First-principles data

substitutional H on an O site in amorphous indium niobium oxide (In/Nb = 5/1)
functional: HSE06 (relaxed in HSE06)
remark: a learned potential made the glass; not checked against measurements
standard deviation over sites of the lowest single-hop barrier, charge +1, from H on metal to a hydroxyl: 0.85 eV
σ(E_a,min) over sites for a single metal-to-metal H hop, q = +1: 0.65 eV

Cl interstitial in amorphous Ga-Zn-O (Ga:Zn = 1:1)
functional: DFT-HSE06
remark: a learned potential made the glass; not checked against measurements; a lower hop is often missed; one hop doesn't show how mobile it is
spread (standard deviation) across sites of the lowest one-hop diffusion barrier of Cl, charge -1: 0.67 eV